step CH3CH2I* → CH3CHI* + H* on p-cymene-precovered Ru(0001) (0.6 p-cymene/nm²), 1.59 nm² cell, cymene: p-cymene by rev-vdW-DF2 (remark: this method missed its lab check on clean surfaces' barriers; only an estimate, as no saddle converged; the clean surface's cell may differ in width; the clean surface's value is doubtful; further bonds break past the saddle; the top lies below the separated reactants or products) -> TS energy shift, covered minus clean surface, gas-referenced 0.36 eV
reaction N2H4* → 2 NH2* on Ir(111) precovered with 1.9 hfac per nm², 1.61 nm² cell, hfac: hexafluoroacetylacetonate by RPBE//rev-vdW-DF2 (remark: the barrier may be too low, as DFT didn't follow the whole path; the clean surface's cell may differ in width) -> TS energy shift, covered minus clean surface, gas-referenced 0.13 eV